We ran rev-vdW-DF2//r2SCAN+rVV10 on the ligand transfer O* + SF4 → O-SF3* + F*, which hands F to a top Si atom (originally bonded to 4 O) on amorphous SiO2 with 1.4 free OH groups per square nanometre (cell area 1.45 nm²) (remark: not checked against measurements; one patch of a glass that a learned potential made; other bonds change too; the site is in a strained three-membered ring; the surface is metastable, as it has a lower form) and found that its energy of the product relative to the separated reactants is -1.48 eV. We ran r2SCAN+rVV10 on a free-standing Hf0.5Zr0.5O2 slab (parent phase: polar orthorhombic Pca21, orientation: (011), cation layers: 8) ([001] polar axis, alternating Hf/Zr cation planes, F⁻ adsorption on the positive face and F-for-O substitution on the negative face, 1 of each per 75 Å² (1×2) cell) (remark: not checked against measurements) and found that its parent-crystal ΔE vs. bulk monoclinic (P21/c) is 38.7 meV per cation and its vacuum level difference between the polar faces (positive minus negative) is -0.22 eV.